Simulation summary

## Ga6PAs5 (C2)
AM05 results
calculated smallest direct gap: 0.611 eV